DFT results

a mean-field microkinetic model on RPBE//rev-vdW-DF2 (worse than guessing on published processes) gives thermal ALD of Al3Sc on Al/Sc-terminated Al3Sc(111) from ScCp2Cl, then Al(CH3CH(CH2)CH3)3 (doses: 10 Pa for 2 s then 100 Pa for 10 s, with 5 s purges) (remark: this model missed its lab check; the model has no sink for the precursor's carbon, so any that stays limits growth; no growth of Al3Sc; that may be false, as this functional puts deposition too far uphill) a net Al atom uptake per ALD cycle at 400 °C of 0.00 atoms/nm² and a net Sc atom uptake per ALD cycle at 400 °C of 0.00 atoms/nm².
r2SCAN on HSE06 geometries gives the P-O pair ($\mathrm{P_{Si}}$–$\mathrm{O_{i}}$) in 4H-SiC (4H polytype, charge 0, spin 1/2, on the hexagonal site of Si, about Cs symmetry, nucleus: Si with 4 C at 1.88 to 1.90 Å, 2.71 Å from the atom with the most spin, mean of 2 alike) (remark: this charge is never the stable one) a net unpaired spin inside the atomic Voronoi polyhedron of 0.042 electrons.
one-shot HSE06 on r2SCAN+rVV10 orbitals and geometries predicts that a freestanding ZrO$_{2}$ membrane with (100) faces and 6 cation layers, derived from the polar oIII polymorph (Pca2_1) (c as the polar axis, 1 surface oxygen exchanged one-for-one for NH on each side per 26 Å² cell) (remark: not checked against measurements; sensitive to the arrangement of H) has a ΔIP vs. bare film (bulk VBM reference, mean of both surfaces) of -1.02 eV.
dielectric-dependent range-separated hybrid r2SCAN predicts that Al_Sn point defect in suspended monolayer 1T-SnS$_{2}$ (remark: the defect holds the carrier little better than the perfect sheet does; such values missed their lab check) has an ε(2+/+) − E$_{v}$ of 0.55 eV, an E$_{c}$ − ε(2+/+) of 3.03 eV and a vacuum-aligned ε(+2/+1) of -7.47 eV.
r2SCAN+rVV10 gives wurtzite Al$_{0.83}$Sc$_{0.17}$N alloyed with La at 2.08% of the cation sites (unstressed, disorder represented by a single Al$_{39}$Sc$_{8}$LaN$_{48}$ quasirandom cell) a density of 3.455 g/cc, an effective polar phonon frequency for E ⊥ c of 621 1/cm and an effective IR-active phonon frequency for E ∥ c of 538 1/cm.
r2SCAN gives the Ga-vacancy pair ($\mathrm{Ga_{Sn}}$–$\mathrm{V_{O}}$) in rutile SnO$_{2}$ (q = +1) (remark: such values missed their lab check) an initial-state O 1s core-level binding-energy shift relative to the perfect crystal, averaged over 4 atoms 2.1 Å from the defect center of 0.12 eV, an initial-state O 1s core-level binding energy shift relative to the pristine crystal for an atom 3.0 Å from the defect center of 0.10 eV, an initial-state O 1s core-level binding energy shift relative to the pristine crystal for an atom 3.4 Å from the defect center of 0.47 eV, an initial-state O 1s core-level binding-energy shift relative to the perfect crystal, averaged over 2 atoms 3.5 Å from the defect center of 0.63 eV, an initial-state O 1s core-level binding-energy shift relative to the perfect crystal, averaged over 2 atoms 3.6 Å from the defect center of 0.61 eV and an initial-state O 1s core-level binding energy shift relative to the pristine crystal for an atom 3.7 Å from the defect center of 1.16 eV.
ωB97M-V/SMD//B3LYP-D4 gives aqueous-phase H$_{2}$PO$_{4}$⁻-induced Zn–O cleavage of Zn(OH)(H$_{2}$O)$_{2}$–OZn(OH)(H$_{2}$O)$_{2}$ (a cluster representing an oxide of In, Ga, Zn or Sn, such as IGZO or ITO) (3 additional explicit H₂O, etchant at 1 mol L⁻¹, path starting with binding of the new group at the metal center) (remark: this method missed its lab check; includes the metal's uptake of water; the metal may hold too few waters; forms with a further bridge, which can be much lower, were left out) a ΔE$_{elec}$ of the reactant complex vs. separated reactants of -109.1 kJ/mol, an electronic energy ΔE of the first TS (formation of the zinc-oxygen bond) with the isolated reactants as zero of -95.7 kJ/mol, a relative electronic energy of IM1 with the bond uncleaved and a new non-water group on the metal center (separated reactants as zero) of -124.4 kJ/mol, a ΔE$_{elec}$ (separated reactants → Int2, bond intact, new metal-bound group other than H2O) of -109.6 kJ/mol, a relative electronic energy of TS3 (Zn-O scission, separated reactants set to zero) of -81.8 kJ/mol and a relative electronic energy of the product complex (separated reactants set to zero) of -109.5 kJ/mol.
rev-vdW-DF2 predicts that the band of the symmetric C-H stretch of CH3 bonded to Si (3 modes per cell) at the reacting site after the step O-H* + SiMe3Cl → O-SiMe3* + HCl on hydroxylated α-Al$_{2}$O$_{3}$(0001) surface with 15.3 bridging OH groups per nm² (lateral cell size 1.4 nm²) (remark: the product may have lower forms) has an average length of the stretching bonds of 1.104 angstrom.